## the reaction CHCHC(O)CHCHC* + O* → CCHCHC(O)CHC* + OH* on Mo(110)
rev-vdW-DF2 results
breaking C-H bond distance at the TS: 1.58 Å
hydrogen-oxygen distance in the activated complex (bond being formed): 1.18 Å
magnitude of the imaginary frequency at the transition state in the rigid-slab approximation: 1305 cm-1
net atomic Bader charges summed over the adsorbate in the transition state: -3.28 e
zero-point vibrational energy correction to the forward reaction barrier: -0.09 eV

## Ru(10-11): cyclo[C(CHC)CH(O)CHCCHCH]* → cyclo[C(CHC)CH(O)CHCCCH]* + H*
rev-vdW-DF2 results
breaking C-H bond distance at the TS: 1.66 Å
magnitude of the imaginary frequency at the transition state in the rigid-slab approximation: 883 cm-1
net atomic Bader charges summed over the adsorbate in the transition state: -1.70 e
zero-point vibrational energy correction to the forward reaction barrier: -0.16 eV